Computed values

At the r2SCAN+rVV10 level, KBeAlAsP (space group Imm2) shows a net magnetic moment of 0.00 μB per atom.
At the r2SCAN+rVV10 level, PtGeS (space group Pmn21) shows a formation energy of -0.65 eV per atom.
According to DFT (r2SCAN), Au has a bulk modulus of 154 GPa. Measurements on it find a bulk modulus of 172 GPa.
According to DFT (r2SCAN), NbWSi4N8 (space group Pmma) has a volume of 10.6 Å³ per atom.
According to DFT (r2SCAN), Lu3O4F (space group C2/c) has a formation energy of -3.78 eV per atom.
According to DFT (r2SCAN), ScGaTi2Sn2Nb2O16 (space group P2) has a net magnetic moment of 0.00 μB per atom.
According to derived from AMSET without the carriers' screening of phonons (r2SCAN's bands fitted to HSE06's, with spin-orbit coupling), and from the phonons' Boltzmann equation (r2SCAN), ordered Mg0.25Zn0.75Sb (space group P21) (temperature: 300) has a peak figure of merit with holes at 900 K for the lattice scaled from 300 K of 1.71.
At the a fit to the RPA's screening (on r2SCAN's bands) level, Cs4NiPdSbP3 (space group P21/m) shows an inverse range of the screening of 1.13 Å⁻¹.
According to Boltzmann equation in the hybrid HSE06, AgMn4O8 (space group Cm) (temperature: 300) (remark: without scattering by spins, k-mesh untested) has a mean lattice thermal conductivity at 300 K by the Boltzmann equation in HSE06 of 13.99 W/(m K), a lattice thermal conductivity in HSE06 at 300 K in the worst direction of 4.27 W/(m K) and a ratio of the lattice thermal conductivity in HSE06 at 300 K in the best direction to that in the worst of 7.3.
At the DFT (r2SCAN) level, Li2CaAs (space group R3m) shows a net magnetic moment of 0.00 μB per atom.
At the r2SCAN+U level, ZrWO5 (space group P4/n) shows a net magnetic moment of 0.00 μB per atom.
At the DFT (r2SCAN) level, Ca3Al2Ge3O12 (space group I41/acd) shows a density-of-states mass of the electrons of 0.43 mₑ, a density-of-states mass of the holes of 6.39 mₑ, an electrons' least distance to the next band, among the states near their edge of 1.27 eV, an electron mass in the lightest direction of 0.43 mₑ, an electron mass in the heaviest direction of 0.44 mₑ and a distance from the electrons' edge to the other spin's of 0.00 eV.
At the DFT (r2SCAN) level, the Ta9Ir8AuGa2Ge7(001) surface (space group I-4m2) shows a surface energy of 2.19 J/m².
According to DFT (r2SCAN), the Ra2AuO4(001) surface (space group I4/mmm) has a work function of 2.87 eV.
According to DFT (r2SCAN), Au3Sn2Ge3As6 (space group I-43m) has a bulk modulus of 72 GPa.
At the DFT (r2SCAN) level, the (0001) surface of IrAlSi6 (space group R-3m) shows a work function of 5.30 eV.
At the r2SCAN+rVV10 level, the InAl2Sb3(001) surface (space group P-4m2) (remark: may be polar) shows a surface energy of 0.86 J/m².
According to phonons at Γ and the response to a field (r2SCAN+rVV10), Ga2Te5 (space group I4/m) (temperature: 600, carriers: holes, doping: 19) has a static permittivity, as AMSET was given it of 22.0 and a polar phonon's effective energy of 19 meV.
At the DFT (r2SCAN) level, Sc3Ir4In (space group Im-3m) shows a volume of 16.5 Å³ per atom.
At the hybrid DFT (HSE06) level, tetragonal PtS shows a least vertical distance from the electrons' band to the next, near its edge, in HSE06, up to 5 eV of 1.56 eV and a limited density-of-states mass of the electrons in HSE06 of 0.96 mₑ.
According to DFT (LDA), the Pd5Zn2(110) surface (space group I4/mmm) has a surface energy of 1.91 J/m².
At the DFT (r2SCAN) level, TaP (space group P-6m2) shows a root-mean-square Fermi velocity of 4.44 10⁵ m/s, a plasma frequency along a of 1.94 eV, a plasma frequency along b of 1.94 eV and a plasma frequency along c of 2.56 eV.
At the r2SCAN, for the best-conducting or the mean polarisation level, Mg13GeO12 (space group P63/mmc) shows a photon energy at which transitions between bands give an ε2 of 1 for the best-conducting or the mean polarisation of 1.79 eV and an energy of the lowest plasmon for the best-conducting or the mean polarisation of 1.69 eV.
According to a fit to the RPA's screening (on r2SCAN's bands), Rb2SnTe4 (space group P21/m) has an inverse range of the screening of 1.07 Å⁻¹.
At the DFT (r2SCAN) level, MgCd2P2 (space group P-3m1) shows a formation energy of -0.32 eV per atom.
According to r2SCAN+U, Cr2TeO6 (space group P42/mnm) has a shear modulus of 117 GPa and a Young's modulus of 299 GPa.
According to hybrid DFT (HSE06), ZnInPS (space group R3m) has a formation energy of -0.59 eV per atom.
At the Boltzmann equation in r2SCAN, with B's mass set to 27 level, AlBN2 (space group P-4m2) (temperature: 300, grain: 20, mass of: B, mass: 27.0) shows a mean lattice thermal conductivity at 300 K by the Boltzmann equation in r2SCAN, with one element's mass changed of 62.22 W/(m K), a lattice thermal conductivity in its best direction at 300 K by the Boltzmann equation in r2SCAN, with one element's mass changed of 69.51 W/(m K), a lattice thermal conductivity in its worst direction at 300 K by the Boltzmann equation in r2SCAN, with one element's mass changed of 47.62 W/(m K), a ratio of the best direction's lattice thermal conductivity to the worst's at 300 K by the Boltzmann equation in r2SCAN, with one element's mass changed of 1.46, a mean lattice thermal conductivity with one isotope of each element at 300 K by the Boltzmann equation in r2SCAN, with one element's mass changed of 68.07 W/(m K) and a mean width of the phonons, as a share of their frequency, at 300 K by the Boltzmann equation in r2SCAN, with one element's mass changed of 0.73 %.
At the r2SCAN+rVV10 level, BaSn3S4 (space group R3) shows a volume of 28.6 Å³ per atom.
At the DFT (r2SCAN) level, La6Cu7ScO14 (space group R-3) shows a mean linear thermal expansion at 300 K in the full quasi-harmonic approximation by r2SCAN of 2.8 10⁻⁶/K and a share of the positive part of the expansion at 300 K that modes with a negative Grüneisen parameter cancel, by r2SCAN of 55 %.
At the DFT (r2SCAN) level, the TiReC2(20-21) surface (space group P63/mmc) shows a surface energy of 2.11 J/m².
At the r2SCAN+rVV10 level, the ordered Hg0.25Cd0.75S(110) surface (space group P-43m) shows a surface energy of 0.53 J/m².